| formula | space group | system | method | remark | result |
|---|---|---|---|---|---|
| monoclinic Ba2Ca2IBr7 | Cm, monoclinic | on the lattice of Sr2Ca2IBr7 | r2SCAN+D3(BJ) | - | wavenumber of the lowest-lying optical phonon at the Brillouin zone centre (negative if imaginary) 17.63 cm⁻¹ |
| cinnabar-type HgO | - | - | r2SCAN+D3(BJ) | without LO-TO splitting | highest Γ-point phonon frequency 592 cm⁻¹ |
| rhombohedral Ir3Cu | R-3m, rhombohedral | - | MACE-MPA-0 (machine-learned potential) | - | bulk modulus K 316 GPa |
| orthorhombic Sr3Fe2O5 | Immm, orthorhombic | at 2 GPa | PBEsol | doubtful; without LO-TO splitting | highest Γ-point phonon frequency 599 cm⁻¹ |
| tetragonal HfZrSn | P4/nmm, tetragonal | - | WC | - | density of states within about 0.2 eV of the Fermi energy 0.751 states/eV per atom |
| rhombohedral Sc2In2AlN5 | R-3m, rhombohedral | - | r²SCAN | - | formation enthalpy -1.08 eV atom⁻¹ |
| tetragonal Ti4CrC4 | I4/m, tetragonal | - | PET-OMat-S (machine-learned potential) | - | polycrystalline shear modulus in the Voigt-Reuss-Hill approximation 124.2 GPa; VRH Young's modulus 309.4 GPa; single-crystal elastic constant C11 381.6 GPa; single-crystal elastic constant C12 118.8 GPa; single-crystal elastic constant C13 95.43 GPa; single-crystal elastic constant C33 441.6 GPa |
| In2Ga2AlAs5 | R3m | - | r²SCAN | without LO-TO splitting | highest Γ-point phonon frequency 365 cm⁻¹ |
| orthorhombic Ti2IrCu5 | C222, orthorhombic | - | rSCAN | - | formation enthalpy -0.23 eV atom⁻¹ |
| trigonal CsPbBiI6 | P312, trigonal | - | PBEsol | - | formation enthalpy -0.95 eV atom⁻¹ |
| orthorhombic VMnIrPt | Pmmm, orthorhombic | - | r²SCAN | doubtful | wavenumber of the lowest-lying optical phonon at the Brillouin zone centre (negative if imaginary) 107.9 cm⁻¹ |
| cubic CoFe7 | Fm-3m, cubic | - | LDA (VWN) | - | computed energy band gap 0.00 eV |
| TaWV2S8 | Pmm2 | +0.8% biaxial strain in the (010) plane | r2SCAN+D3(BJ) | - | wavenumber of the lowest-lying optical phonon at the Brillouin zone centre (negative if imaginary) 26.27 cm⁻¹ |
| orthorhombic W2CoRh | Pmm2, orthorhombic | - | BEEF-vdW | - | density of states within about 0.2 eV of the Fermi energy 0.868 states/eV per atom; ⟨v_F⟩ 4.101 10⁵ m/s |
| rhombohedral CoPdNi2 | R3m, rhombohedral | +2.4% biaxial strain in the (0001) plane, other dimensions held | HSE06 | - | net magnetization 1.01 μ_B/atom |
| tetragonal Y4CuZn | P4/mmm, tetragonal | - | HSE06 | without LO-TO splitting | highest Γ-point phonon frequency 155 cm⁻¹ |
| rhombohedral RbNaSn2Cl6 | R3, rhombohedral | - | r²SCAN | - | directionally averaged hole effective mass (harmonic mean) 1.174 mₑ |
| V4Rh4Ga2BiSb | I-4 | - | HSE06 | - | calculated density 8.752 g/cm³; ⟨d_NN⟩ 2.480 Å; length of lattice vector a 5.906 Å; c lattice constant 11.81 Å; mean distance between the vanadium site and the 10 closest atoms 2.796 Å |
| rhombohedral Hf2TaV3N6 | R32, rhombohedral | - | r2SCAN+SOC | - | formation enthalpy -1.30 eV atom⁻¹ |
| WC-type HfS | P-6m2 | - | AM05 | - | density of states within about 0.4 eV of the Fermi energy 0.127 states/eV per atom |
| hexagonal TiNiGe | P-6m2, hexagonal | - | HSE06 | - | wavenumber of the lowest-lying optical phonon at the Brillouin zone centre (negative if imaginary) 119.8 cm⁻¹ |
| Rb2NaRhBr6 | P-3m1 | - | LDA | - | electron effective mass 0.82 mₑ |
| rhombohedral Li2LuO6I | R-3, rhombohedral | at 8 GPa | r²SCAN | - | total (electronic + ionic) dielectric constant 12.2 |
| tetragonal BaLaCuO4 | I4mm, tetragonal | +3% biaxial strain in the (001) plane, other dimensions held | r²SCAN | - | ⟨d_NN⟩ 2.182 Å; smallest first-neighbour distance of copper 1.972 Å |